Compound, Symmetry, Case, Theory, "avg. 1NN radial relaxation around the defect (+ outward, − inward) [Å]", Maximum change in position of a host atom [Å]
V2MoRu, P4/mmm, "neutral vanadium on the Ru site, 32-site supercell", DFT (r2SCAN), -0.012, 0.012